Hf₂GeSiO₈ (space group C2)
functional: PBE
lowest zone-centre optic mode frequency (negative when imaginary): -64.46 1/cm

α-magnesium bismuthide (space group P3̄m1)
functional: PET-OMAD-S (machine-learned potential)
lowest zone-centre optic mode frequency (negative when imaginary): 55.14 1/cm

V₂CN (space group P4/mmm)
functional: LDA
lowest zone-centre optic mode frequency (negative when imaginary): 215.4 1/cm

α-tantalum hemicarbide, (0001) plane strained biaxially by -2%
functional: PBE
lowest zone-centre optic mode frequency (negative when imaginary): 127.6 1/cm

Ba₃Mg₂Hf₃Bi₁₀ (space group Amm2)
functional: PET-OMat-S (machine-learned potential)
lowest zone-centre optic mode frequency (negative when imaginary): -36.13 1/cm

cubic SrTiO3 (space group Pm-3m)
functional: PET-OMAD-S (machine-learned potential)
lowest zone-centre optic mode frequency (negative when imaginary): -61.19 1/cm

K2Ag2SeTe (space group P4mm), +1.6% uniaxial strain along [001]
functional: PBE
lowest zone-centre optic mode frequency (negative when imaginary): 12.18 1/cm

Zr₂N₂O (space group P2₁/m), (001) plane strained biaxially by +3%
functional: PBE
lowest zone-centre optic mode frequency (negative when imaginary): -52.37 1/cm

rutile germanium dioxide, uniaxial [110] strain of +0.75%
functional: PBE
lowest zone-centre optic mode frequency (negative when imaginary): 152.9 1/cm

MgAgCu (space group Imma)
functional: EAM (force field)
lowest zone-centre optic mode frequency (negative when imaginary): -34.52 1/cm

WGeSi (space group I4mm), (001) plane strained biaxially by -0.75%
functional: SevenNet-l3i5 (machine-learned potential)
lowest zone-centre optic mode frequency (negative when imaginary): 162.3 1/cm

GaSBr, sheet
functional: vdW-DF-cx
lowest zone-centre optic mode frequency (negative when imaginary): 53.91 1/cm

GaAsP₂Se₆ (space group R3)
functional: rVV10
lowest zone-centre optic mode frequency (negative when imaginary): 33.49 1/cm

Sr₂HfPbO₆ (space group Pmm2)
functional: MACE-MPA-0 (machine-learned potential)
lowest zone-centre optic mode frequency (negative when imaginary): -46.36 1/cm

ordered Mg₀.₅Zn₀.₅O (space group Cm), under 3 GPa pressure
functional: PBEsol
lowest zone-centre optic mode frequency (negative when imaginary): 104.3 1/cm

InGaY₂N₄ (space group P4̄2m)
functional: SevenNet-l3i5+D3(BJ) (machine-learned potential)
lowest zone-centre optic mode frequency (negative when imaginary): 105.5 1/cm